Within HSE06, a substitutional Ni impurity at the Zn site (Ni_Zn) in ZnLaC (space group No. 12) (1 in 8) is found to have a mean density of states in a window of roughly ±0.4 eV centred on E_F of 0.571 states/eV per atom.